Simulation summary

RPA, on RPBE's structures gives the (112) surface of ThAu2Si2 (space group I4/mmm) (sites: 2) an adsorption energy of CO in the RPA of -0.60 eV.
RPA, on RPBE's structures predicts that the (110) surface of YAg (space group Pm-3m) (sites: 2) has an adsorption energy of CO in the RPA of -1.10 eV.